Computed values

When a single Cu atom adsorbed on the Ir(111) surface at 1/4 ML Cl coverage is calculated with RPBE (remark: the same calculation in r2SCAN+rVV10 missed its lab check on metal adatoms; the adatom is metastable, as it's lower once it enters or rearranges the surface; the added element's arrangement is assumed), the energy of adsorption from the free atom (negative for stable adsorption) is -3.384 eV.
We ran PBE0-D3(BJ)//ωB97X-D3(BJ) on the gas-phase dissociative ionization e⁻ + Te(OMe) → Te + OCH3⁺ (rearranged) + 2 e⁻ (remark: not checked against measurements) and found that its E_th (thermochemical, 0 K) is 9.39 eV.
When the reaction Hf(NMe2)4 → Hf(NMe2)3* + NMe2* (Hf(NMe2)4 = tetrakis(dimethylamido)hafnium) at a full inhibitor layer of benzaldehyde (bound by benzaldehyde → C7H5O* + ½ H2; 2.5 per nm²) on Ru (0001), bare (simulation cell cross-section 1.57 nm²) is calculated with rev-vdW-DF2//r2SCAN+rVV10 (remark: not checked against measurements; an unconfirmed saddle; the inhibitors move aside, over an unknown barrier), the ΔE‡ relative to the separated reactants is 1.44 eV, the activation barrier from the adsorbed state is 2.22 eV and the ΔE_TS, inhibited minus uninhibited surface, each at its best site is 4.00 eV.
When an In atom (bonded to 5 O; to 6 O without the defect; 2.36 Å from the defect) at an O vacancy (charge 0; the missing O was bonded to 1 In, 1 Ga and 1 Zn; nearest metals Zn at 1.3 Å, Ga at 2.0 Å, In at 2.4 Å, Ga at 3.2 Å and Ga at 3.5 Å) in melt-quenched amorphous InGaZnO4 (quench rate 270 K/ps) is calculated with HSE06 on r2SCAN geometries (remark: such values missed their lab check, which had only other elements; a learned potential made the glass), the indium-115 quadrupolar coupling C_Q is 223 MHz.
When the gas-phase reaction TaCl3 → TaCl2 + Cl is calculated with PBE0-D3(BJ) (remark: a ground state's spin is unsure), the Δ_rH(298 K) is 454.4 kJ mol⁻¹ and the ΔrS at 298 K, 1 bar is 128 J/(mol K).
When a substitutional Ge impurity at the In site (Ge_In) in ZB indium(III) phosphide (defect charge of +1) is calculated with PBEsol (partly with r2SCAN force constants) + T-matrix (remark: not checked against measurements; the defect's scattering is probably a little low; a weak resonance can come from the cell's size), the resonance frequency for phonon scattering is 2.8 THz.
We ran r²SCAN on the Al–N complex (Al_Si–N_O) in alpha-quartz silicon dioxide (charge 0, C1 symmetry, local vibrational mode: the only one, mainly a stretch of Si-N, in a phonon gap) (remark: may lie within the host's longitudinal optical band) and found that its mode kinetic energy fraction on the defect N is 0.70, its squared amplitude of the normalized mass-weighted eigenvector on a Si atom 1.76 Å from the defect N is 0.23, its mode kinetic energy fraction on the defect Al is 0.03 and its angle between the c axis and the displacement of the defect N atom is 59 °.
We ran rev-vdW-DF2 on subsurface interstitial O under the Al-terminated Al3Ti(110) surface (the most weakly bound atom of an adsorbed layer of 5.7 O atoms/nm² (4 per cell), with the others left on the surface, most stable site up to 2.15 Å deep) (remark: this method missed its lab check on pure metals; reference state: metastable, as a structure with another adatom moved lies lower) and found that its energy with respect to surface-adsorbed O is 0.37 eV.
We ran transition-state theory on ωB97M(2)//ωB97M-V on the gas-phase reaction SbH2Cl → SbH + HCl (remark: not checked against measurements; the program warned about an electronic state; the products need a change of spin) and found that its base-10 logarithm of the high-pressure limiting rate constant (in s⁻¹) at 200 °C is -9.3, its base-10 logarithm of the high-pressure limiting rate constant (in s⁻¹) at 300 °C is -5.2 and its base-10 logarithm of the high-pressure limiting rate constant (in s⁻¹) at 400 °C is -2.4.
When antipolar o-HfO2 (Pbca) with 12.5% of cation sites occupied by Sc and 12.5% by Nb (fully relaxed, single Hf24Sc4Nb4O64 SQS) is calculated with r²SCAN (remark: not checked against measurements), the energy relative to the polar orthorhombic Pca2_1 phase is -13.2 meV per formula unit.
When Heusler Ni2HfAl (Fm-3m, cubic) (r2SCAN-optimized geometry) is calculated with r2SCAN+SOC + Boltzmann transport with a constant mean free path (remark: the same calculation in r2SCAN missed its lab check; the mean Hall coefficient's sign depends on the scattering that is assumed), the low-field Hall coefficient R_0 at T = 295 K is -0.026 ×10⁻¹⁰ m³/C.
When Y2BiO2 (I4/mmm, tetragonal) (r2SCAN-optimized geometry) is calculated with r²SCAN, the specific Sharvin conductance, (001) plane is 0.0142 ×10¹⁵ S/m², the specific Sharvin conductance, (100) plane is 0.318 ×10¹⁵ S/m², the specific Sharvin conductance, (110) plane is 0.399 ×10¹⁵ S/m², the specific Sharvin conductance, (101) plane is 0.306 ×10¹⁵ S/m² and the specific Sharvin conductance, (111) plane is 0.391 ×10¹⁵ S/m².
When Ir6Sn5B2 (P-62m) (r2SCAN structure) is calculated with r2SCAN+SOC + Boltzmann transport with a constant mean free path (remark: the same calculation in r2SCAN missed its lab check), the ordinary Hall effect (OHE) coefficient in a weak a-axis magnetic field at 295 K (negative for electrons) is 3.15 ×10⁻¹⁰ m³/C, the ordinary part of the weak-field Hall coefficient at 295 K for H//c (R_H < 0 if electron-like) is -0.120 ×10⁻¹⁰ m³/C and the direction-averaged ordinary low-field Hall coefficient R_H at 295 K (negative for electrons) is 2.06 ×10⁻¹⁰ m³/C.
When the reaction [C2H4S2]H* + HfCl4 → [C2H4S2]HfCl3* + HCl at a full inhibitor layer of 1,2-ethanedithiol (bound by ethanedithiol + NH2* → C2H5S2* + NH3; 3.4 per nm²), less one molecule per cell, on amorphous Si3N4 with 4.3 NH2 and 4.3 NH per nm² (1.16 nm² cell) is calculated with HSE06-D3(BJ)//r2SCAN+rVV10 (remark: not checked against measurements; its edge-sharing tetrahedra may be unusually reactive; one patch of a glass that a learned potential made; the reference layer relaxed to a lower form; the slab has a lower form), the reaction energy from the separated reactants to the adsorbed products is -0.29 eV and the reaction energy from the separated reactants to the separated products is 0.29 eV.
When a Ga atom (bonded to 4 O; 3.52 Å from the defect) at an O vacancy holding two H (charge +2; as one H on metal and a hydroxyl; the missing O was bonded to 1 In and 3 Zn; nearest metals Zn at 1.9 Å, Zn at 2.0 Å, Zn at 2.4 Å, In at 2.6 Å and Ga at 3.1 Å) in amorphous In-Ga-Zn oxide (In:Ga:Zn = 1:1:4) is calculated with r²SCAN (remark: such values missed their lab check; a learned potential made the glass), the ⁷¹Ga QCC (C_Q) is 15.6 MHz and the EFG asymmetry parameter η is 0.46.
When aqueous-phase [Cd(C2O4)(H2O)4] (octahedral, singlet, ligand bound by 2 carboxyl O; ligand, in any protonation state: oxalate) is calculated with B3LYP-D4/C-PCM with no outer waters, the Cd–O coordination distance for the bound carboxyl group is 2.274 Å, the shortest cadmium–water bond length is 2.342 Å and the longest Cd–water bond distance is 2.377 Å.
When the gas-phase reaction GeBr4 + HF → GeFBr3 + HBr is calculated with PBE0-D3(BJ), the ΔH_rxn at 298 K is 23.0 kJ mol⁻¹ and the molar reaction entropy Δ_rS_m at 298 K and 1 bar is 17 J/(mol K).
We ran transition-state theory on PBEsol with r2SCAN+rVV10's prefactor on a Ru adatom on W(110) (remark: the same calculation in r2SCAN+rVV10 missed its lab check on barriers) and found that its single-path hopping rate in the most favorable direction at 25 °C is 0.0028 s⁻¹, its single-path hopping rate in the most favorable direction at 100 °C is 2.6 s⁻¹, its single-path hopping rate in the most favorable direction at 250 °C is 6500 s⁻¹ and its single-path hopping rate in the most favorable direction at 400 °C is 490000 s⁻¹.
When gaseous Ir(NH2) (name: amidoiridium) is calculated with ωB97X-D3(BJ), the internuclear separation R(Ir–N) is 1.852 Å.
When the aqueous cleavage of the Si-O bond of Si(OSiH3)(OH)2-OSiH3 (a cluster model of SiO2) by water (helped by NH4⁺) (1 M etchant, 3 more waters treated explicitly, associative channel) is calculated with r2SCAN-D4/SMD//B3LYP-D4 (remark: this method missed its lab check; the change with temperature is unreliable), the log10 of the pseudo-first-order Eyring rate constant per bond in s⁻¹ at 80 °C and 1 mol/L etchant is -0.9.
We ran r2SCAN molecular dynamics on one impact of a neutral 25 eV Cl atom on clean (110)-oriented molybdenum surface (incidence along the surface normal, impact parameter 0.87 Å with respect to first-layer Mo and 0.84 Å with respect to Mo at 2.1 Å depth, surface temperature 0 K, depth counted downward from the top host atom) (remark: one trajectory, not a mean) and found that its slab kinetic energy at 329 fs is 4.26 eV.
When Lu-substituted wurtzite AlN (16.7% cation-site substitution) ((0001) layer biaxially strained by +2%, one Al40Lu8N48 quasirandom cell, no configurational averaging) is calculated with r²SCAN (remark: the same calculation in r2SCAN+rVV10 missed its lab check), the piezoelectric coupling coefficient k_t^2 is 16.8 %.
We ran a collision-limit estimate on r2SCAN-D4//PBE0-D3(BJ) on the gas-phase reaction Ru(iPr-fmd)2 → Ru(iPr-fmd) + iPr-fmd (iPr-fmd: N,N'-diisopropylformamidinato) (remark: not checked against measurements; a ground state's spin is unsure) and found that its upper-limit estimate of log10(k_∞ / s⁻¹) at T = 200 °C is -24.7, its upper-limit estimate of log10(k_∞ / s⁻¹) at T = 300 °C is -16.6 and its upper-limit estimate of log10(k_∞ / s⁻¹) at T = 400 °C is -10.8.
We ran r2SCAN+rVV10 on Zn adatom on free-standing graphene with a divacancy having 4 edge C atoms substituted by O (TS for passing through the sheet) (remark: the spin state depends on the k-mesh) and found that its Hirshfeld spin moment of Zn is 0.12 Bohr magnetons and its total spin moment of the cell is 0.65 Bohr magnetons.